First-principles data

Task: estimate the r²SCAN+rVV10 result for the band of the bend of OH bonded to Al (mixed with the motion of the slab's own bonds; the lower in wavenumber of 2 such; one mode per cell) at the reacting site before the step Al-O-H* + HfCl4 → Al-O-HfCl3* + HCl (earlier: AlMe3 monomer binds at O-H and loses Me as CH4, then H2O replaces the grafted group's Me with OH, releasing CH4 (twice)) on hydroxylated (101) face of α-cristobalite SiO2 with 4.9 OH nm⁻² present as single silanols (cell area 1.6 nm²) (remark: such values missed their lab check in r2SCAN+rVV10; less sure, as it couples to atoms that were held).
Answer: vibrational frequency in the harmonic approximation 701 1/cm